Simulation summary

formula	space group	method	result
LiFe(O2)2	P42/n, #86	HSE	atomic volume 13.6 Å3/atom
TiCrIr2(112) slab	I4/mmm, #139	r²SCAN	surface energy γ 2.16 J m-2